First-principles data

Compound; Space group; System; Method; Remark; A_FS (sum of spin-up and spin-down) [Å⁻²]; Mean Fermi velocity v_F [×10⁵ m/s]; Density of states at the Fermi level [states/(eV atom)]
D022 Al3Hf; I4/mmm; D022 structure; r2SCAN meta-GGA; not checked against measurements; 20.1; 7.80; 0.290